First-principles data

delta-HAlO2 (space group Pmn21), neutral interstitial H (H_i), 32-atom cell by DFT (PBEsol) => total spin moment per cell 1 μ_B, maximum local spin moment 0.350 μ_B
monoclinic Ba3CdF8 (space group Pm), La on the Ba site (La_Ba) (site 1 of 3), 1 in 6 by DFT (PBEsol) (remark: doubtful) => total spin moment per cell 0.259 μ_B, maximum local spin moment 0.034 μ_B
PbSb2O6-type SrSb2O6 (space group P-31m), neutral Sb vacancy (V_Sb), 27-atom cell by DFT (PBEsol) => total spin moment per cell 5 μ_B, maximum local spin moment 0.607 μ_B
cubic Ba2AlTaO6 (space group Fm-3m), neutral Ta vacancy (V_Ta), 40-atom cell by DFT (PBEsol) => total spin moment per cell 5 μ_B, maximum local spin moment 0.414 μ_B
monoclinic ZnN2H4Se (space group P21), Cu on the Zn site (Cu_Zn), 1 in 4 by r2SCAN meta-GGA (remark: doubtful: the cell isn't fully relaxed) => total spin moment per cell 0.333 μ_B, maximum local spin moment 0.181 μ_B
R-phase BiFeO3, Co on the Fe site (Co_Fe), 1 in 6 by r²SCAN+rVV10 => total spin moment per cell 1 μ_B, maximum local spin moment 3.745 μ_B
triclinic Ag4Ga4S6TeSe (space group P1), Mg on the Ga site (Mg_Ga) (site 3 of 4), 12.5% Mg by DFT (PBE) (remark: doubtful: the moment doesn't fit the electron count, so bands are partly filled on this k-mesh) => total spin moment per cell 0.708 μ_B, maximum local spin moment 0.073 μ_B
cubic CoAl2O4 (space group Fd-3m), Ag on the Co site (Ag_Co), 1 in 8 by DFT (PBEsol) (remark: doubtful: the moment doesn't fit the electron count, so bands are partly filled on this k-mesh) => total spin moment per cell 2.812 μ_B, maximum local spin moment 2.381 μ_B
trigonal Ga3P2As (space group P3m1), neutral Ga vacancy (V_Ga) (next to 4 P), 24-atom cell by DFT (PBE) => total spin moment per cell 1.085 μ_B, maximum local spin moment 0.155 μ_B
WMoO6 (space group P4mm), V substituting for Mo, 1 in 4 by DFT (PBE) (remark: doubtful) => total spin moment per cell 0.105 μ_B, maximum local spin moment 0.007 μ_B
Zn2SiO4 (space group I-42d), Sb substituting for Si, 1 in 4 by DFT (PBE) (remark: doubtful) => total spin moment per cell 0.467 μ_B, maximum local spin moment 0.077 μ_B
monoclinic ZrO2 (space group P21/c), P substituting for O (3-fold site), 1 in 16 by DFT (PBEsol) => total spin moment per cell 1 μ_B, maximum local spin moment 0.357 μ_B